crystal  symmetry  theory  result
TaNb2AsO10  Amm2  r2SCAN  density 4.501 g/cm³; mean distance to the nearest neighbour 1.806 Å; lattice constant a 6.969 Å; lattice constant b 6.953 Å; lattice constant c 9.162 Å; mean distance from the As site to its 5 nearest neighbours 1.779 Å
ZrPbCO  P3m1, No. 156  rev-vdW-DF2  density 7.146 g/cm³; mean distance to the nearest neighbour 2.182 Å; lattice constant a 3.751 Å; lattice constant c 6.226 Å; mean distance from the Zr site to its 4 nearest neighbours 2.181 Å
Y2Pd2BiSb  R3m  PBEsol  density 8.456 g/cm³; mean distance to the nearest neighbour 2.813 Å; lattice constant a 4.643 Å; lattice constant c 22.76 Å; mean distance from the Pd site to its 8 nearest neighbours 2.844 Å
YNbPdZn  Pm  PBE  density 7.680 g/cm³; mean distance to the nearest neighbour 2.766 Å; lattice constant a 3.190 Å; lattice constant b 4.537 Å; lattice constant c 5.417 Å; β of the conventional cell 102.8 °